Calculated properties

- +2 charged peroxide defect (self-trapped holes) in amorphous InGaZnO4, on atoms within a few Å of an O site at the VBM, initially bonded to Zn (1.91 Å), In (2.04 Å) and In (2.10 Å): HSE06 (remark: a learned potential made the glass; not checked against measurements, and a related check on crystals missed; a single hole may be bound too weakly; one site in one model) effective electron correlation energy (U) -0.56 eV